First-principles data

the Cu/BP(110) interface was studied in r2SCAN with HSE06 band edges (remark: this method failed a lab check: a barrier's change between two contacts on one III–V crystal; this method failed a lab check: a barrier's change between two nitrides or other such compounds on Si or Ge), where its electron barrier equals 1.26 eV and its hole barrier equals 0.685 eV. Within r2SCAN+rVV10 with HSE06 band edges, the HgCdTe₂(112) (P-4m2) [zincblende (110)]/BaAgSb(10-12) (P6₃/mmc) interface is found to have a valence offset (film less substrate) of -0.800 eV and a conduction offset (film less substrate) of -0.722 eV. P63mc CdS(10-10) on R-3m CaGa2As2(11-20) was studied in r2SCAN+rVV10, where its work of separation equals 0.680 J/m², its shortest distance across equals 2.37 Å and its interface dipole equals 0.774 eV. Within r2SCAN+rVV10 with HSE06 band edges, NaBr(100) (Fm-3m) with a MnSb(10-10) (P6₃/mmc) overlayer, fit 2 (remark: this method failed a lab check: a barrier's change between two metals on one substrate) is found to have an electron barrier of 2.94 eV and a hole barrier of 2.40 eV. Within r2SCAN+rVV10, P4/nmm LaCuOS(102) on Pnma Sb2Se3(100) is found to have a work of separation of 0.540 J/m², a shortest distance across of 2.66 Å and an interface dipole of -0.112 eV. Os3Ta on amorphous Al2O3 was studied in r2SCAN (remark: a learned potential made the glass; this method failed a lab check: effective work function on HfO₂), where its effective work function equals 4.48 eV. Within HSE06, CuAu-I ordered InGaAs2 in P-4m2 is found to have a least vertical distance from the electrons' band to the next, near its edge, in HSE06, up to 5 eV of 1.31 eV. Within r2SCAN+rVV10 with HSE06 band edges, Fddd TiGe2(010) on P-3m1 CaI2(0001) (remark: this method failed a lab check: a barrier's change between two metals on one substrate) is found to have an electron barrier of 1.74 eV and a hole barrier of 2.54 eV. Within r2SCAN+rVV10, MoTe2 on GeSe is found to have a binding energy of 20.2 meV/Å², a spacing of 3.52 Å and an interface dipole of -0.0841 eV. PtSSe/PtTeS bilayer was studied in r2SCAN+rVV10 with HSE06 band edges, where its electron barrier from the lower sheet into the upper equals 1.14 eV. Within r2SCAN+rVV10 with HSE06 band edges, the Sb₂Se₃(101) (Pnma)/KYS₂(10-14) (R-3m) interface is found to have a valence offset (film less substrate) of 0.209 eV and a conduction offset (film less substrate) of -1.70 eV. Within r2SCAN+rVV10, the V₂AlC(0001) (P6₃/mmc)/MgB₂(0001) (P6/mmm) interface, fit 2 is found to have a work of separation of 5.97 J/m², a shortest distance across of 2.08 Å and a contact potential of -0.822 eV. Within HSE06 with r2SCAN's spin-orbit shift, MgBr2 on SnS is found to have a calculated lower sheet's gap of 2.13 eV and a calculated upper sheet's gap of 5.90 eV. the MoS₂(0001) (P6₃/mmc)/SrSb₂O₆(11-20) (P-31m) interface was studied in r2SCAN+rVV10, where its work of separation equals 0.342 J/m², its shortest distance across equals 2.97 Å and its interface dipole equals -0.237 eV. Pm-3n V3Si(100) on Cmce Ba5Sb4(001), fit 2 was studied in r2SCAN+rVV10 (remark: this method failed a lab check: work of separation), where its work of separation equals 1.41 J/m². Ta₃I₇(001) (Cmce) with a TaS₂(0001) (P6₃/mmc) overlayer was studied in r2SCAN+rVV10 with HSE06 band edges (remark: this method failed a lab check: a barrier's change between two metals on one substrate), where its electron barrier equals 1.05 eV and its hole barrier equals 0.191 eV. Within r2SCAN+rVV10, Pnma NiGe(101) on I4/mcm TlInSe2(100) (remark: this method failed a lab check: work of separation) is found to have a work of separation of 0.990 J/m². TiNBr/HfSe₃ bilayer was studied in r2SCAN+rVV10 with HSE06 band edges (remark: unreliable, as it has next to no gap; this method failed a lab check: barrier for holes), where its hole barrier from the lower sheet into the upper equals 1.28 eV. the Al(111)/CaF₂(111) interface was studied in r2SCAN+rVV10 (remark: this method failed a lab check: a work of adhesion's change between two substrates), where its work of separation equals 0.350 J/m², its work of adhesion (at most twice the metal's surface energy) equals 0.355 J/m² and its contact angle equals 131 degrees. LiTaO₃(11-20) (R3c) with a MoP(10-11) (P-6m2) overlayer was studied in r2SCAN+rVV10 with HSE06 band edges (remark: this method failed a lab check: a barrier's change between two metals on one substrate), where its electron barrier equals 1.14 eV and its hole barrier equals 4.11 eV. Within r2SCAN+rVV10 with HSE06 band edges, the GdScO₃(110) (Pnma)/SiS₂(100) (Ibam) interface (remark: 4f levels left out) is found to have a valence offset (film less substrate) of 1.14 eV and a conduction offset (film less substrate) of 3.54 eV. Within r2SCAN+rVV10 with HSE06 band edges, the InGaAs₂(100) (P-4m2) [zincblende (110)]/CaIn₂P₂(10-10) (P6₃/mmc) interface is found to have a valence offset (film less substrate) of -1.21 eV and a conduction offset (film less substrate) of -1.79 eV. the ZrS₂(0001) (P-3m1)/Al₅C₃N(0001) (P6₃/mmc) interface was studied in r2SCAN+rVV10 with HSE06 band edges, where its valence offset (film less substrate) equals -1.20 eV and its conduction offset (film less substrate) equals -1.83 eV. Within r2SCAN+rVV10, the CaTe(100) (Fm-3m)/ZnSnSb₂(100) (I-42d) interface is found to have a work of separation of 0.302 J/m², a shortest distance across of 3.21 Å and an interface dipole of -0.102 eV.